formula; symmetry; case; theory; remark; surface energy γ [J/m^2]
CaZnOS; P63mc; (11-20) surface, 5.6 Å film; PBEsol; -; 0.83
BaMnP2Se8(10-10) surface; P-3; 5.3 Å film; r²SCAN+rVV10; doubtful: it includes the strain energy of another functional's geometry; 0.42
Mo3MnAl2C2(11-20) surface; P3m1; 4.4 Å film; HSE06; doubtful: it includes the strain energy of another functional's geometry; 2.41
IrSi; P21/c; (010) surface, 20.5 Å film; r²SCAN+SOC; doubtful: it includes the strain energy of another functional's geometry; 2.19
Ta3MoGa2C2(11-20) surface; P3m1; 4.6 Å film; PBEsol; -; 2.76
SrRuZnP(101) surface; P4/nmm; 11.1 Å film; vdW-DF2; doubtful: it includes the strain energy of another functional's geometry; 0.83
ZrRuIrAl(110) surface; F-43m; 6.6 Å film; LDA; doubtful: it includes the strain energy of another functional's geometry; 2.59
CoPt3Ni2(010) surface; Cmmm; 5.7 Å film; WC; doubtful: it includes the strain energy of another functional's geometry; 2.71
Fe2Co3Pt5; P4/mmm; (110) surface, 3.8 Å film; EAM (force field); -; 2.70
Sr2TeH2(100) surface; I4/mmm; 8.2 Å film; optB88-vdW; doubtful: it includes the strain energy of another functional's geometry; 0.99
CdInSbS; R3m; (11-20) surface, 8.8 Å film; HSEsol; doubtful: it includes the strain energy of another functional's geometry; 0.34
AgCdInS3(010) surface; Cm; 6.1 Å film; r2SCAN; -; 0.47
Ga2Ge2O7; P21/c; (010) surface, 9.7 Å film; LDA; doubtful: it includes the strain energy of another functional's geometry; 1.15
TiV2Ru; F-43m; (110) surface, 10.6 Å film; r²SCAN+SOC; -; 2.61
IrRhZn4Si2(11-20) surface; P-6m2; 4.0 Å film; PET-MAD-S 1.6 (machine-learned potential); -; 1.52
Cs2ReFBr5(100) surface; I4mm; 7.5 Å film; r²SCAN+D3(BJ); not the ground state; 0.17
NbIr4Al5(110) surface; P4/mmm; 8.4 Å film; r²SCAN+SOC; doubtful: it includes the strain energy of another functional's geometry; 2.11
Sc5ZrRu6(001) surface; Immm; 13.5 Å film; HSE06; doubtful: it includes the strain energy of another functional's geometry; 2.03
Sc2Te3(11-20) surface; R-3; 7.0 Å film; r2SCAN; -; 0.53
Sr2FeNbO6; P21/c; (010) surface, 5.6 Å film; r2SCAN; not the ground state; 1.04
ordered Sc2In0.5Ga0.5N(11-20) surface; P-6m2; 4.8 Å film; HISS; doubtful: it includes the strain energy of another functional's geometry; 1.57
xenotime-type ScAsO4(110) surface; -; 4.8 Å film; PBEsol; -; 0.80
ordered GaAs0.5Sb0.5(100) surface; Pmn21; 4.2 Å film; HSE06; -; 0.44
La3Ni2N3P2(100) surface; I4/mmm; 3.8 Å film; PBEsol; -; 1.27
MgZn2Se3(100) surface; I-4m2; 4.0 Å film; vdW-DF3-opt1; doubtful: it includes the strain energy of another functional's geometry; 0.45
HfTaN(100) surface; P4/nmm; 6.5 Å film; PBEsol; -; 2.75
MgY2Sc(110) surface; P4mm; 12.4 Å film; r2SCAN; -; 1.03
Co2Hf3Si4; C2/m; (110) surface, 14.2 Å film; MACE-MPA-0 (machine-learned potential); -; 2.09
In3Al2Sb5; I-4m2; (100) surface, 6.8 Å film; HSE12s; doubtful: it includes the strain energy of another functional's geometry; 0.54
HfCoAl2(001) surface; Cmcm; 16.5 Å film; LDA; doubtful: it includes the strain energy of another functional's geometry; 2.29
Zr8N3O2; C2/m; (110) surface, 11.0 Å film; PBEsol; -; 2.00
Mg2PtPd3(010) surface; Cmmm; 12.1 Å film; PET-OMAD-S (machine-learned potential); -; 1.36